Calculated properties

## gaseous SnMeBr, name: bromo(methyl)tin
binary-encounter-Bethe (BEB) theory on G0W0 levels//ωB97X-D3(BJ) results
remark: not checked against measurements
total ionization cross section at an incident electron energy of 70 eV: 12.4 Å²
total ionization cross section at an incident electron energy of 100 eV: 11.4 Å²
total ionization cross section at an incident electron energy of 200 eV: 8.35 Å²
total ionization cross section at an incident electron energy of 500 eV: 4.61 Å²
total ionization cross section at an incident electron energy of 1000 eV: 2.72 Å²

## gaseous W(SiMe3)F5, name: pentafluoro(trimethylsilyl)tungsten
binary-encounter-Bethe (BEB) theory on G0W0 levels//ωB97X-D3(BJ) results
remark: not checked against measurements
total ionization cross section at an incident electron energy of 70 eV: 21.8 Å²
total ionization cross section at an incident electron energy of 100 eV: 22.1 Å²
total ionization cross section at an incident electron energy of 200 eV: 18.8 Å²
total ionization cross section at an incident electron energy of 500 eV: 11.7 Å²
total ionization cross section at an incident electron energy of 1000 eV: 7.27 Å²

## gaseous SiH3(NEt2), name: (diethylamino)silane
binary-encounter-Bethe (BEB) theory on G0W0 levels//ωB97X-D3(BJ) results
remark: not checked against measurements
total ionization cross section at an incident electron energy of 70 eV: 18.6 Å²
total ionization cross section at an incident electron energy of 100 eV: 17.9 Å²
total ionization cross section at an incident electron energy of 200 eV: 13.9 Å²
total ionization cross section at an incident electron energy of 500 eV: 8.05 Å²
total ionization cross section at an incident electron energy of 1000 eV: 4.85 Å²

## gaseous CH2I, name: iodomethyl radical
binary-encounter-Bethe (BEB) theory on G0W0 levels//ωB97X-D3(BJ) results
remark: not checked against measurements
total ionization cross section at an incident electron energy of 70 eV: 8.31 Å²
total ionization cross section at an incident electron energy of 100 eV: 7.71 Å²
total ionization cross section at an incident electron energy of 200 eV: 5.70 Å²
total ionization cross section at an incident electron energy of 500 eV: 3.17 Å²
total ionization cross section at an incident electron energy of 1000 eV: 1.88 Å²

## gaseous Fe(NO)2, name: dinitrosyliron
binary-encounter-Bethe (BEB) theory on G0W0 levels//ωB97X-D3(BJ) results
remark: not checked against measurements; spin-contaminated
total ionization cross section at an incident electron energy of 70 eV: 10.1 Å²
total ionization cross section at an incident electron energy of 100 eV: 10.4 Å²
total ionization cross section at an incident electron energy of 200 eV: 9.18 Å²
total ionization cross section at an incident electron energy of 500 eV: 5.97 Å²
total ionization cross section at an incident electron energy of 1000 eV: 3.79 Å²

## gaseous IrMeCl2, name: dichloro(methyl)iridium
binary-encounter-Bethe (BEB) theory on G0W0 levels//ωB97X-D3(BJ) results
remark: not checked against measurements
total ionization cross section at an incident electron energy of 70 eV: 16.6 Å²
total ionization cross section at an incident electron energy of 100 eV: 16.0 Å²
total ionization cross section at an incident electron energy of 200 eV: 12.5 Å²
total ionization cross section at an incident electron energy of 500 eV: 7.29 Å²
total ionization cross section at an incident electron energy of 1000 eV: 4.40 Å²

## gaseous SiMe2F, name: fluorodimethylsilicon
binary-encounter-Bethe (BEB) theory on G0W0 levels//ωB97X-D3(BJ) results
remark: not checked against measurements
total ionization cross section at an incident electron energy of 70 eV: 10.4 Å²
total ionization cross section at an incident electron energy of 100 eV: 10.2 Å²
total ionization cross section at an incident electron energy of 200 eV: 8.19 Å²
total ionization cross section at an incident electron energy of 500 eV: 4.86 Å²
total ionization cross section at an incident electron energy of 1000 eV: 2.96 Å²

## gaseous Ba(OH)2, name: dihydroxobarium
binary-encounter-Bethe (BEB) theory on G0W0 levels//ωB97X-D3(BJ) results
remark: not checked against measurements; too low, as an outer core shell is left out
total ionization cross section at an incident electron energy of 70 eV: 9.23 Å²
total ionization cross section at an incident electron energy of 100 eV: 8.93 Å²
total ionization cross section at an incident electron energy of 200 eV: 7.12 Å²
total ionization cross section at an incident electron energy of 500 eV: 4.21 Å²
total ionization cross section at an incident electron energy of 1000 eV: 2.56 Å²